When Ar trapped at a vacancy of Sc in Al3Sc (space group Pm-3m) is calculated with PBEsol on rescaled r2SCAN geometries (remark: not checked against measurements; the small cell strains the interstitial, raising its energy), the common logarithm of the vacancy content per matrix atom that puts half of the Ar in Ar–vacancy complexes at 100 °C is -59.2, the common logarithm of the vacancy content per matrix atom that puts half of the Ar in Ar–vacancy complexes at 400 °C is -32.5 and the common logarithm of the vacancy content per matrix atom that puts half of the Ar in Ar–vacancy complexes at 800 °C is -20.1.
We ran LDA on rock-salt MgO with 4 Be for Mg in 16 formula units (one quasi-random cell, (001) film at +1% biaxial strain, space group P1) (remark: not checked against measurements) and found that its elastic strain energy relative to the stress-free state is 2.8 meV per formula unit and its average biaxial stress (+ tensile, − compressive) is 2.6 GPa.
When AlH3(ads) → AlH2(ads) + H(ads) on the Mo(110) surface is calculated with harmonic transition-state theory on r2SCAN+rVV10//rev-vdW-DF2 (remark: the same calculation in rev-vdW-DF2 missed its lab check on barriers), the decadic logarithm of the forward rate coefficient in s⁻¹ at 200 °C is 9.9, the decadic logarithm of the forward rate coefficient in s⁻¹ at 300 °C is 10.4, the decadic logarithm of the forward rate coefficient in s⁻¹ at 400 °C is 10.7, the log10 of the backward rate constant in site⁻¹ s⁻¹ at 300 °C and unit coverages is 7.4 and the log10 γ at 300 °C, γ = reaction probability per gas-surface collision is 0.0.
When an O atom (bonded to 2 In, 1 Ga and 1 Zn; 3.33 Å from the defect) at an O vacancy (charge 0; the missing O was bonded to 2 In and 2 Zn; nearest metals Zn at 1.7 Å, In at 1.8 Å, In at 2.5 Å, Zn at 2.6 Å and Zn at 3.5 Å) in amorphous In-Ga-Zn oxide (In:Ga:Zn = 1:1:2) is calculated with r2SCAN (remark: not checked against measurements; a learned potential made the glass; with the core hole its sign may differ), the initial-state oxygen 1s core-electron binding energy minus its mean value in the film without defects is 0.31 eV and the initial-state contribution to the O 1s binding energy shift, referenced to the same atom with no defect present is -0.22 eV.
We ran a collision-limit estimate on r2SCAN-D4//PBE0-D3(BJ) on the gas-phase reaction AgCl(C2Me2) → AgCl + butyne (C2Me2: 2-butyne, butyne: 2-butyne) (remark: not checked against measurements) and found that its log₁₀ of the upper-bound high-pressure-limit rate coefficient in s⁻¹ at 200 °C is 2.4, its log₁₀ of the upper-bound high-pressure-limit rate coefficient in s⁻¹ at 300 °C is 4.9 and its log₁₀ of the upper-bound high-pressure-limit rate coefficient in s⁻¹ at 400 °C is 6.7.
When germanium in an interstitial position (Ge_i) in Si (spin magnetic moments of 1 and 0 μB in charge states +1 and 0, respectively, metastable in charge state 0) is calculated with DD-r2SCAN (remark: one charge is never the lowest (negative U); the carrier changes its orbital on the way; one vibration describes it poorly; from an extrapolated curve; such barriers missed their lab check, and real ones can be far lower), the classical thermal barrier for electron capture from the 1D configuration-coordinate model, starting charge state +1 is 0.06 eV.
We ran transition-state theory on optB88-vdW//r2SCAN+rVV10 on the reaction O-H* + MoCp2H2 → O-MoH(C5H5)2* + H2 (MoCp2H2 = bis(cyclopentadienyl)dihydridomolybdenum) on amorphous WO3 with 4.1 OH/nm² (model of the native oxide on W) (lateral cell area 1.46 nm², under 10 Pa of gas) (remark: r2SCAN+rVV10 missed its lab check on sticking probabilities; an upper limit; from a constrained structure, not a true saddle; its electronic state is in doubt; one patch of a glass that a learned potential made; with estimated vibrations) and found that its log₁₀ of the net reaction rate per surface site (s⁻¹) at 150 °C, side reactions ignored is -15.9, its log₁₀ of the net reaction rate per surface site (s⁻¹) at 250 °C, side reactions ignored is -11.1, its log₁₀ of the net reaction rate per surface site (s⁻¹) at 350 °C, side reactions ignored is -9.4 and its log₁₀ of the net reaction rate per surface site (s⁻¹) at 450 °C, side reactions ignored is -8.3.
We ran ωB97M-V//r2SCAN+rVV10 on the etch reaction AlF3(s) + 2 HNMe2(g) → AlF(NMe2)2(g) + 2 HF(g) of AlF3 bulk (space group R-3c) (remark: only r2SCAN+rVV10 has a lab check's verdict) and found that its overall reaction energy per atom removed is 5.21 eV.
When silicon at the oxygen position (SiO) in anatase TiO2 (space group I41/amd) is calculated with HSE06 (remark: this charge state isn't settled), the nearest-neighbor Si-O distance (charge state +6) is 1.68 Å and the magnitude of the Si displacement from its lattice site for defect charge +6 is 1.85 Å.
We ran PBE0-D3(BJ)//ωB97X-D3(BJ) on the product complex of the gas-phase reaction SiCl3(CH2CH2CH3) + Si(OH)3(Si(OH)3) → Si(OH)3(SiCl2(CH2CH2CH3)) + SiCl(OH)3 (singlet; second reactant: a molecular model of an oxygen vacancy, which is an Si-Si bond; surface modeled: silica) (remark: not checked against measurements) and found that its ΔH_298 with respect to the isolated reactants is -70.8 kJ/mol.
We ran HSE06 on Hf0.5Zr0.5O2 in the monoclinic P21/c phase, V substituting on 12.5% of cation sites and N on 6.25% of anion sites (zero pressure, one Hf14Zr14V4O60N4 SQS) (remark: not checked against measurements) and found that its ⟨ε∞⟩ is 4.65.
We ran r2SCAN-D4//ωB97X-D3(BJ) on a ligand-transfer intermediate in the gas-phase reaction GaF3 + BH3 → GaHF2 + BH2F (in the singlet state, with the new bonds and those yet to be cleaved) (remark: not checked against measurements) and found that its ΔH_298 with respect to the isolated reactants is -115.7 kJ/mol.